{"formula": "K4Sn", "sg": "Im-3m", "xc": "r2SCAN+rVV10", "density [g/cm³]": 1.56, "cohesive energy [eV/atom]": 1.49, "states at Fermi level [per eV per atom]": 0.157}